r²SCAN+rVV10 predicts that the reaction Ru(C6H6)(chd) → C12H13Ru* + H* (by C-H scission; Ru(C6H6)(chd) = (benzene)(1,3-cyclohexadiene)ruthenium) at a full inhibitor layer of aniline (bound by aniline → C6H6N* + ½ H2; 1.9 per nm²), less one molecule per cell, on clean (0001) surface of ruthenium (1.57 nm² periodic slab model) (remark: not checked against measurements) has a final-state energy with products adsorbed, relative to reactants at infinite separation of -2.76 eV.